Calculated properties

compound, space group, case, theory, remark, result
NaCuF2, P63/mmc, -, DFT (r2SCAN), -, ΔE_f -2.0 eV/atom
RuLuNaH₆, F-43m, shear strain of +4.5% between the [110] and [001] directions, DFT (PBEsol), -, lowest q = 0 optical phonon frequency ν_opt (minus sign if imaginary) 132.5 cm⁻¹; average electronic part of the relative permittivity 5.631; directionally averaged long-wavelength refractive index 2.373
AlRuTa₂, Immm, -, MACE-MPA-0 (machine-learned potential), -, volume 16 Å³ per atom
Fe₃WSi₂, P4/mmm, "uniaxial strain ∥ [100]: +1.5%, transverse dimensions constant", mTASK, -, electronic density of states near the Fermi level (within about 0.2 eV) 0.369 states/eV per atom
Pd₄Zr₃As₄, I-42m, -, rev-vdW-DF2, -, volume 21 Å³ per atom
SnGeAs₂, I-42d, -, DFT (r2SCAN), doubtful: it relaxed to a cell whose proportions differ from the given one's by over 8%, calculated energy gap 0.0 eV
CSi₅, P2/m, -, revM11, doubtful, calculated energy gap 0.9 eV
Sb₂B₃P₄As, R3m, -, DFT (LDA), doubtful: it includes the strain energy of another functional's geometry, ΔE_f 0.1 eV/atom